Calculated properties

## β-silicon nitride, Si-B pair (Si_N–B_Si), charge +2, C1 symmetry, local vibrational mode: the highest of 2, mainly a stretch of N-B
PBEsol at r²SCAN's lattice results
mode frequency (harmonic): 1254 cm-1

## Si(111), with one H on each top Si atom, band of the Hf-N stretch of N bonded to two C and Hf (mixed with the rock of CH3 bonded to C; skeletal bend at N bonded to two C and Hf; 2 modes per cell) at the reacting site after the step Si-H* + Hf(NEtMe)4 → Si-Hf(NEtMe)3* + HNEtMe, 1.2 nm² cell
r²SCAN+rVV10 results
remark: the product may have lower forms
harmonic vibrational frequency (intensity-weighted average): 581 cm-1
harmonic wavenumber after deuteration (H → D): 505 cm-1

## hydroxylated α-Al2O3(0001), with 15.3 bridging OH per nm², loss peak (mostly the O-H stretch of OH bonded to two Al; the lower in wavenumber of 2 such) in the infrared difference spectrum (after less before, reacting groups only, field normal to the surface, 20 cm-1 line width) of the step O-H* + HfI4 → O-HfI3* + HI, 1.4 nm² cell
r²SCAN+rVV10 results
remark: such values missed their lab check in r2SCAN+rVV10; the product may have lower forms
harmonic normal-mode frequency: 3810 cm-1

## a-SiO2 (4.1 OH/nm²), band of the C-H stretch of CH3 bonded to N (the higher in wavenumber of 2 such; 3 modes per cell) at the reacting site after the step O-H* + SiMe2(NMe2)2 → O-SiMe(NMe2)2* + CH4, slab model with a cell area of 1.5 nm²
rev-vdW-DF2 results
remark: such values missed their lab check in r2SCAN+rVV10; one small patch, and a learned potential made the glass; the product may have lower forms
harmonic vibrational frequency (intensity-weighted average): 2960 cm-1